Ti3VWN5 in R3m; MACE-MPA-0 (machine-learned potential); shear modulus (Hill average) 102.5 GPa; Young's modulus (Hill average) 271.5 GPa; elastic constant C11 399.0 GPa; elastic constant C12 170.8 GPa; elastic constant C13 216.0 GPa; elastic constant C33 314.2 GPa
Ti4Ir2Si3Ge in Amm2; HSE12+SOC; density of states within about 0.4 eV of the Fermi level 0.270 states/eV per atom
TaCoIrNi in Pmmm; PET-OMat-S (machine-learned potential); bulk modulus 245 GPa
Sc2ZrO in P63/mmc; MS2; calculated band gap 0.00 eV
Pd3Si4 in R-3m, -2.4% biaxial strain parallel to (0001); GGA-PBEsol; density of states within about 0.2 eV of the Fermi level 0.357 states/eV per atom; energy relative to the unstrained cell 13.08 meV/atom; mean in-plane stress, positive in tension -5.385 GPa
HfVSb in I4/mmm, -0.5% biaxial strain parallel to (110); GGA-PBEsol; volume 18.6 Å³/atom
Na2CdBr4 in Cmmm, uniaxial ε_[001] = -2.25%, ε⊥ = 0; rSCAN; electron effective mass 0.38 m_e
K3OsS4 in I4/mmm; DFT-LDA; magnetic moment 0.00 μB/atom
LiNbS3 in R-3; SCAN+rVV10; hole mass (harmonic mean over directions) 0.898 m_e
W2P3 in C2/m; PET-OMat-S (machine-learned potential); shear modulus (Hill average) 98.90 GPa; Young's modulus (Hill average) 235.5 GPa; Poisson's ratio (Hill average) 0.190; longitudinal speed of sound in a polycrystal 5.141 km/s; transverse speed of sound in a polycrystal 3.179 km/s; elastic Debye temperature 417.5 K
Sc6Al2O in Fm-3m; vdW-DF2; volume 19.8 Å³/atom
PtHg7 in Fm-3m; r²SCAN; formation energy 0.19 eV/atom
Be2CdZnSe4 in I-42m; vdW-DF2; volume 23.1 Å³/atom
Sc4RuCo in P4/mmm, +1.5% biaxial strain parallel to (001); GGA-PBEsol; strain normal to the (001) plane -1.879 %
Ru4ZnGa5 in P4/mmm; GGA-PBEsol; bulk modulus 185 GPa
Pb4GeSe2Te3 in I4mm, lattice parameters set to Pb4SnSe2Te3 values; LC-ωPBE+SOC; calculated band gap 3.39 eV
Ca2Ir4InGe3 in P-4m2, -3.6% uniaxial strain along [001]; r2SCAN+D3(BJ); volume 18.3 Å³/atom
SrAuIn3 in I4mm; r2SCAN+D3(BJ)+SOC; volume 25.7 Å³/atom
KAu2PSe4 in I222; HSE; volume 29.6 Å³/atom
Ga2Al2NP3 in Cm, (100) plane strained biaxially by +2%, remaining dimensions unchanged; HSE; calculated smallest direct gap 1.177 eV; hole mass (harmonic mean over directions) 0.278 m_e; energy relative to the unstrained cell 11.05 meV/atom; mean in-plane stress, positive in tension 4.837 GPa
TaTi4W5 in P4/mmm; TM; formation energy 0.08 eV/atom
Mg2PdAl in P4/mmm; mBEEF; density of states within about 0.2 eV of the Fermi level 0.329 states/eV per atom; mean Fermi velocity 9.447 10⁵ m/s
HfCuSiP in P4/nmm; MS2 (remark: doubtful: it includes the strain energy of another functional's geometry); formation energy -0.62 eV/atom
Hf4Ir3Au in Pm; GGA-PBEsol; volume 18.0 Å³/atom
Sn5Se5S in Cm; GGA-PBEsol; density 5.843 g/cm³; mean distance to the nearest neighbour 2.813 Å; lattice constant a 7.107 Å; lattice constant b 12.20 Å; lattice constant c 7.102 Å; β of the conventional cell 109.6 °
Ag2CoSnS4 in I-4; HSE; magnetic moment 0.00 μB/atom
AlB6As7 in R3; SOGGA; volume 14.7 Å³/atom
lead(II) pyrophosphate in C2/m; mBJ; hole mass (harmonic mean over directions) 0.919 m_e; median energy of the optical transitions 10.10 eV
LiNbO3-type MgTiO3 in R3c, +1.5% uniaxial strain along [1-100]; GGA-PBEsol (remark: doubtful); electron effective mass 1.82 m_e
BiZnPTe in R-3m, -1% biaxial strain parallel to (0001); HSE06+D3; lattice constant a 4.089 Å; lattice constant c 42.04 Å; density 7.087 g/cm³; mean distance to the nearest neighbour 2.719 Å; shortest distance from Bi to its first shell of neighbours 2.978 Å; longest distance from Bi to its first shell of neighbours 3.060 Å
CuPt-ordered Ga2PAs, at p = 2 GPa; GGA-PBEsol; volume 20.8 Å³/atom
NaNiTl2F6 in I4/mmm, lattice parameters set to NaPdTl2F6 values; HSE; magnetic moment 0.10 μB/atom